Simulation summary

1. Co4NiIr5 (space group P2/m): DFT-r2SCAN density ρ 16.30 g/cc, cohesive energy 5.87 eV/atom, Fermi-level density of states 0.791 per eV per atom
2. monoclinic GaTiO3 (space group C2/m): r2SCAN+U E_form -2.67 eV/atom
3. tetragonal WFe3Co8Ga4 (space group P4/mmm): DFT-r2SCAN density ρ 9.67 g/cc, energy relative to competing phases 54 meV/atom, cohesive energy 4.61 eV/atom, Fermi-level density of states 0.29 per eV per atom
4. RhAu3Sb2 (space group P21/c): PET-MAD, harmonic, on a structure that the potential relaxed and DFT didn't MLIP-predicted lowest ω_opt(Γ) (< 0 if imaginary) 6 1/cm, highest Γ-point phonon frequency without LO-TO splitting (machine-learning potential) 226 1/cm, lowest cell-doubling zone-boundary phonon frequency (MLIP, imaginary modes shown as negative) 6 1/cm, MLIP minimum phonon frequency ω_min (negative if imaginary, otherwise 0) 0 1/cm, highest phonon wavenumber calculated with a machine-learning force field 226 1/cm, average vibrational frequency calculated with a machine-learned force field 112 1/cm
5. tetragonal ordered In0.5Ga0.5Te (space group I4/mcm): DFT (LDA) cell volume per atom 27.5 Å3/atom
6. monoclinic Na2HfS3 (space group C2/m): DFT-HSE06 calculated Eg 3.04 eV
7. orthorhombic Rb2PtCr2Se4 (space group Fmmm): DFT-HSE06 calculated smallest direct gap 1.87 eV
8. triclinic GeN (space group P-1): DFT-r2SCAN magnetic moment 0.00 μB per atom
9. CaC2As2 (space group Pm): DFT-r2SCAN Fermi-level density of states 0.09 per eV per atom
10. tetragonal Cs2SrAu2Bi2 (space group I41/amd), (116) facet: r2SCAN+rVV10 surface energy per unit area 0.37 J/m^2
11. rhombohedral ZnInAsTe (space group R3m), (01-15) facet: r2SCAN+rVV10 (remark: may be polar) surface energy per unit area 0.75 J/m^2
12. triclinic SrMo2O4 (space group P-1): r2SCAN+rVV10 density ρ 6.37 g/cc, energy relative to competing phases 57 meV/atom, cohesive energy 5.99 eV/atom